Calculated properties

crystal, space group, system, functional, remark, classical capture barrier from the configuration-coordinate curves (electron capture at charge +1) [eV], Marcus capture barrier (electron capture at charge +1) [eV]
monoclinic hafnium oxide, "P2_1/c, no. 14", "lithium interstitial (Li_i), net magnetization 0 μB (q = +1), 1 μB (q = 0)", DD-r2SCAN, "one charge is never the lowest (negative U); from an extrapolated curve; such barriers missed their lab check, and real ones can be far lower", 0.02, 0.03